Calculated properties

r2SCAN+rVV10 gives 1T-manganese ditelluride (space group No. 164) a DOS within ~0.2 eV of E_F of 0.401 states/eV per atom, an avg. Fermi velocity v_F of 6.241 10⁵ m/s, a spin polarization P close to the Fermi level of 65.45 %, a Voigt–Reuss–Hill shear modulus of 13.75 GPa, a Young's modulus E in the Hill approximation of 36.58 GPa and a C11 of 74.38 GPa.

GGA-PBEsol gives NbTaN (space group No. 129) a DOS within ~0.2 eV of E_F of 0.564 states/eV per atom, a Voigt–Reuss–Hill shear modulus of 122.7 GPa, a Young's modulus E in the Hill approximation of 320.6 GPa, a C11 of 465.6 GPa, a C12 of 183.8 GPa and a C13 of 188.2 GPa.

r²SCAN gives InAl₂B₂BiSb₄ (space group No. 44) a DOS within ~0.2 eV of E_F of 0.067 states/eV per atom.

BEEF-vdW gives Ba4SiGe3 (space group Cm) a DOS within ~0.2 eV of E_F of 0.322 states/eV per atom.

MS2 gives VMgN₂ (space group No. 194) a DOS within ~0.2 eV of E_F of 0.166 states/eV per atom, a spin polarization P close to the Fermi level of -66.16 % and a maximum spin magnetic moment on a single atom of 0.884 μ_B.

r²SCAN predicts that Nb4Mo3Ni2 (space group P-3m1) has a DOS within ~0.2 eV of E_F of 1.057 states/eV per atom.

r²SCAN predicts that SrZnIn3 (space group I4mm) has a DOS within ~0.2 eV of E_F of 0.239 states/eV per atom.

LAK predicts that CrCo3 (space group Pm-3m) has a DOS within ~0.2 eV of E_F of 1.361 states/eV per atom and an avg. Fermi velocity v_F of 2.152 10⁵ m/s.

HSE predicts that CuRh₄Mo (space group No. 97) has a DOS within ~0.2 eV of E_F of 0.682 states/eV per atom.

optB88-vdW predicts that ZrNbSi₂Bi₂ (space group No. 99) (+2.4% uniaxial strain along [001]) has a DOS within ~0.2 eV of E_F of 0.318 states/eV per atom.

GGA-PBEsol gives FeMo₄Ti₅ (space group No. 123) a DOS within ~0.2 eV of E_F of 1.310 states/eV per atom.

HSE gives SnPt₄Sc₅ (space group No. 123) (+2.4% uniaxial strain along [100]) a DOS within ~0.2 eV of E_F of 0.394 states/eV per atom.

rev-vdW-DF2 gives Ga₃Co₂ (space group No. 164) (-1% uniaxial strain along [0001]) a DOS within ~0.2 eV of E_F of 0.827 states/eV per atom.

GGA-PBEsol gives IrHf (space group No. 123) a DOS within ~0.2 eV of E_F of 0.765 states/eV per atom, an avg. Fermi velocity v_F of 5.198 10⁵ m/s, a Voigt–Reuss–Hill shear modulus of 67.55 GPa, a Young's modulus E in the Hill approximation of 184.3 GPa, a C11 of 304.5 GPa and a C12 of 160.9 GPa.

r²SCAN gives Ga₅InPd₄ (space group No. 8) (+4.5% shear strain between [010] and [100]) a DOS within ~0.2 eV of E_F of 0.262 states/eV per atom, an elastic strain energy of 4.554 meV/atom and a σ_shear of 1.941 GPa.

DFT-LDA predicts that L12 CuAu₃ (-1% biaxial strain in the (110) plane) (remark: doubtful) has a DOS within ~0.2 eV of E_F of 0.313 states/eV per atom and an avg. Fermi velocity v_F of 8.368 10⁵ m/s.

GGA-PBEsol gives CuLaGe (space group No. 187) (+0.75% biaxial strain in the (0001) plane) a DOS within ~0.2 eV of E_F of 0.629 states/eV per atom, an avg. Fermi velocity v_F of 2.813 10⁵ m/s, an elastic strain energy of 1.188 meV/atom and a half-trace of the in-plane stress tensor (compression negative) of 1.371 GPa.

GGA-PBEsol predicts that Nb₃TiCN₃ (space group No. 160) (-4.5% biaxial strain in the (10-10) plane, other dimensions held) has a DOS within ~0.2 eV of E_F of 0.367 states/eV per atom, an elastic strain energy of 110.1 meV/atom and a half-trace of the in-plane stress tensor (compression negative) of -42.07 GPa.

r²SCAN predicts that Sn₄CuAu₂ (space group No. 12) (+4.5% biaxial strain in the (010) plane) has a DOS within ~0.2 eV of E_F of 0.367 states/eV per atom and a half-trace of the in-plane stress tensor (compression negative) of 3.475 GPa.

HISS gives VNi2Al (space group P4/mmm) (-2% biaxial strain in the (001) plane) a DOS within ~0.2 eV of E_F of 0.546 states/eV per atom, an avg. Fermi velocity v_F of 4.377 10⁵ m/s, an elastic strain energy of 2.640 meV/atom and a half-trace of the in-plane stress tensor (compression negative) of -2.381 GPa.

WC gives PdPtNi4B2 (space group Amm2) a DOS within ~0.2 eV of E_F of 0.661 states/eV per atom.

GGA-PBEsol gives Pd₂Fe₃Mn₂ (space group No. 107) (remark: doubtful) a DOS within ~0.2 eV of E_F of 1.049 states/eV per atom and a spin polarization P close to the Fermi level of 35.42 %.

GGA-PBEsol predicts that AlOsRuZr (space group No. 216) has a DOS within ~0.2 eV of E_F of 0.833 states/eV per atom, an avg. Fermi velocity v_F of 3.809 10⁵ m/s, a Voigt–Reuss–Hill shear modulus of 91.27 GPa, a Young's modulus E in the Hill approximation of 240.6 GPa, a C11 of 337.0 GPa and a C12 of 162.3 GPa.

GGA-PBEsol predicts that CoCu2Al4 (space group C2/m) (+2% biaxial strain in the (001) plane) has a DOS within ~0.2 eV of E_F of 0.527 states/eV per atom, an elastic strain energy of 5.278 meV/atom and a half-trace of the in-plane stress tensor (compression negative) of 2.733 GPa.